crystal	symmetry	case	functional	remark	¹⁷O A-tensor eigenvalue of smallest magnitude [MHz]	intermediate-magnitude principal value of the ¹⁷O hyperfine tensor [MHz]	¹⁷O HFC principal value Aii (greatest in magnitude) [MHz]	core-polarization contribution to the ¹⁷O isotropic hyperfine coupling constant [MHz]
monoclinic zirconium(IV) oxide	#14	nearest-neighbor Ca(Zr)–Si(Zr) pair, charge -1, spin 1/2, about C1 symmetry, nucleus: O with 3 Zr at 2.03 to 2.14 Å, 2.73 Å from the atom with the most spin	DFT-HSE06	this charge is never the stable one	-1.24	-1.32	-15.5	3.82